When ordered Nb0.5Ta0.5C (space group P-6m2, #187) is calculated with PBEsol+SOC, the D(E) averaged from about 0.2 eV below to about 0.2 eV above E_F is 0.455 states/eV per atom and the Fermi-surface average of v_F is 5.893 10⁵ m/s. When A15 V3Ge (space group Pm-3n) is calculated with DFT (PBEsol), the D(E) averaged from about 0.2 eV below to about 0.2 eV above E_F is 1.487 states/eV per atom. We ran LAK on Li3Si (space group Pm-3m) and found that its D(E) averaged from about 0.2 eV below to about 0.2 eV above E_F is 0.480 states/eV per atom and its Fermi-surface average of v_F is 6.931 10⁵ m/s. When NbNiSi (space group F-43m, #216) is calculated with rev-vdW-DF2, the D(E) averaged from about 0.2 eV below to about 0.2 eV above E_F is 0.926 states/eV per atom and the Fermi-surface average of v_F is 3.130 10⁵ m/s. We ran PBE+D3(BJ) on Fe2SeTe (space group P4/nmm) (+3% uniaxial strain along [110], other dimensions held) and found that its D(E) averaged from about 0.2 eV below to about 0.2 eV above E_F is 0.758 states/eV per atom, its spin polarisation near the Fermi level is 21.01 %, its maximum atom-resolved spin moment is 1.882 μ_B, its E_strain is 7.479 meV/atom and its stress along the uniaxial loading direction (positive for tension) is 4.080 GPa. When manganese nickel nitride (Mn3NiN) (space group Pm-3m, #221) (+1.5% strain along the [001] axis, no transverse cell relaxation) is calculated with DFT (PBEsol), the D(E) averaged from about 0.2 eV below to about 0.2 eV above E_F is 0.968 states/eV per atom, the spin polarisation near the Fermi level is -2.50 %, the maximum atom-resolved spin moment is 2.036 μ_B, the E_strain is 1.269 meV/atom and the stress along the uniaxial loading direction (positive for tension) is 3.354 GPa. When Sn4C3Ge (space group P3m1, #156) (external pressure of 4 GPa) is calculated with rev-vdW-DF2, the D(E) averaged from about 0.2 eV below to about 0.2 eV above E_F is 0.235 states/eV per atom. We ran DFT (PBE) on ordered Si0.5Ge0.5 (space group P6_3/mmc, #194) and found that its D(E) averaged from about 0.2 eV below to about 0.2 eV above E_F is 0.371 states/eV per atom, its isotropic shear modulus μ (Hill approximation) is 26.58 GPa, its VRH-averaged elastic modulus E is 71.06 GPa and its structural energy difference relative to the P3m1 form is 320.0 meV/atom. We ran r2SCAN meta-GGA on Mg2AuCu3 (space group R-3m) and found that its D(E) averaged from about 0.2 eV below to about 0.2 eV above E_F is 0.407 states/eV per atom. We ran revPBE on Ge3Si2C (space group P3m1, #156) ((0001) plane strained biaxially by -1.5%, remaining dimensions unchanged) and found that its D(E) averaged from about 0.2 eV below to about 0.2 eV above E_F is 0.089 states/eV per atom. We ran vdW-DF-C09 on WSnS3Se (space group P3m1) and found that its D(E) averaged from about 0.2 eV below to about 0.2 eV above E_F is 0.285 states/eV per atom. We ran rVV10 on GeSc2S2Te2 (space group R3m) (at 1.5 GPa) and found that its D(E) averaged from about 0.2 eV below to about 0.2 eV above E_F is 0.925 states/eV per atom. We ran DFT (PBE) on PbNbCSn (space group P3m1, #156) (external pressure of 1 GPa) and found that its D(E) averaged from about 0.2 eV below to about 0.2 eV above E_F is 0.672 states/eV per atom. When a sheet of MoReS3Se (+0.75% uniaxial strain along the shortest lattice vector) is calculated with r2SCAN meta-GGA, the D(E) averaged from about 0.2 eV below to about 0.2 eV above E_F is 0.469 states/eV per atom. When CdCuO2 (space group P4/mmm) is calculated with DFT-LDA, the D(E) averaged from about 0.2 eV below to about 0.2 eV above E_F is 0.205 states/eV per atom and the Fermi-surface average of v_F is 5.882 10⁵ m/s. We ran DFT (PBE) on HfCu2Al (space group P4mm) (on the lattice of TiCu2Al) and found that its D(E) averaged from about 0.2 eV below to about 0.2 eV above E_F is 0.545 states/eV per atom and its Fermi-surface average of v_F is 4.660 10⁵ m/s. When RuNiIrAl2 (space group I4mm, #107) is calculated with DFT (PBEsol), the D(E) averaged from about 0.2 eV below to about 0.2 eV above E_F is 0.974 states/eV per atom. We ran revPBE+SOC on WC-type niobium nitride (space group P-6m2, #187) and found that its D(E) averaged from about 0.2 eV below to about 0.2 eV above E_F is 0.112 states/eV per atom. We ran r2SCAN meta-GGA on VMoN2 (space group P-6m2) (on the lattice of TiMoN2) and found that its D(E) averaged from about 0.2 eV below to about 0.2 eV above E_F is 0.513 states/eV per atom and its Fermi-surface average of v_F is 3.951 10⁵ m/s. We ran DFT (PBEsol) on ZrFePdSi2 (space group I-4m2, #119) and found that its D(E) averaged from about 0.2 eV below to about 0.2 eV above E_F is 0.558 states/eV per atom. We ran DFT (PBEsol) on ReMnPt4Ga2 (space group R-3m, #166) (remark: doubtful) and found that its D(E) averaged from about 0.2 eV below to about 0.2 eV above E_F is 0.831 states/eV per atom. We ran PBE+rVV10L on TaWS3Se (space group P3m1, #156) and found that its D(E) averaged from about 0.2 eV below to about 0.2 eV above E_F is 0.407 states/eV per atom. When SrCaVO4 (space group I4mm, #107) (+1.5% shear, axes [110] and [001]) is calculated with DFT-LDA, the D(E) averaged from about 0.2 eV below to about 0.2 eV above E_F is 0.329 states/eV per atom, the spin polarisation near the Fermi level is 70.01 %, the maximum atom-resolved spin moment is 0.531 μ_B, the E_strain is 0.626 meV/atom and the σ_shear is 1.131 GPa. We ran DFT-LDA on NbWS3Te (space group P3m1) (-3% biaxial strain in the (0001) plane) and found that its D(E) averaged from about 0.2 eV below to about 0.2 eV above E_F is 0.327 states/eV per atom.